HSE06 (relaxed in HSE06) run on O_i in amorphous InGaZnO4, at a site where it rests at charge 0 as a peroxide ion, with O bonded to Ga at 1.85 Å, In at 2.28 Å, In at 2.29 Å, and O bonded to Zn at 1.96 Å, In at 2.22 Å (remark: a learned potential made the glass; not checked against measurements, and a related check on crystals missed; the RPA puts such levels lower in energy; one site in one model) finished: (0/2-) level's depth below the conduction band minimum = 1.03 eV